First-principles data

compound	space group	case	functional	remark	result
Pt-Ni-Cu compound PtNi2Cu5	Pbam	Zn atom occupying a Pt lattice site, on 1 of 4 sublattice sites	PBEsol	-	density of states within about 0.4 eV of the Fermi level 0.754 states/eV per atom
La-Pt-Sn compound LaPtSn2	P21/m	Bi atom occupying a Sn lattice site (site 1 of 3), on 1 of 16 sublattice sites	r2SCAN	-	density of states within about 0.4 eV of the Fermi level 0.340 states/eV per atom
Nb2W3Si3C8	P3m1	In substituting for Nb (site 1 of 2), 25% In	r2SCAN	-	density of states within about 0.4 eV of the Fermi level 0.395 states/eV per atom
BaPdZnSb2	Cmme	-	HISS	-	density of states within about 0.4 eV of the Fermi level 0.203 states/eV per atom
Pd-Ni-Au compound Pd9Ni2Au	P4/mmm	neutral antisite Pd on the Au sublattice, simulation box of 48 atoms	PBEsol	-	density of states within about 0.4 eV of the Fermi level 1.511 states/eV per atom; spin polarisation near the Fermi level -33.46 %; net spin moment of the cell 15.2 μB; largest spin moment on one atom 0.877 μB
pyrochlore iridate Y2Ir2O7	-	Sb atom occupying an Ir lattice site, on 1 of 8 sublattice sites	PBEsol	-	density of states within about 0.4 eV of the Fermi level 0.372 states/eV per atom
Nb3Hf3GeSi2	P-62m	-	optPBE-vdW	-	density of states within about 0.4 eV of the Fermi level 0.577 states/eV per atom
TiAu2Cu	P4/mmm	-	BEEF-vdW	-	density of states within about 0.4 eV of the Fermi level 0.654 states/eV per atom; spin polarisation near the Fermi level 11.36 %; largest spin moment on one atom 0.612 μB
uranium vanadium oxide UV2O6	P-31m	-	LDA+U	doubtful	density of states within about 0.4 eV of the Fermi level 0.571 states/eV per atom; spin polarisation near the Fermi level 84.74 %
MgRuNiAl	F-43m	-	SCAN	-	density of states within about 0.4 eV of the Fermi level 0.390 states/eV per atom
V5P3N	P63/mcm	-	BEEF-vdW	-	density of states within about 0.4 eV of the Fermi level 0.845 states/eV per atom
Mg-Y-Ir compound Mg3Y4Ir	P4/mmm	neutral antisite Y on the Ir sublattice, simulation box of 32 atoms	HSE03	-	density of states within about 0.4 eV of the Fermi level 0.763 states/eV per atom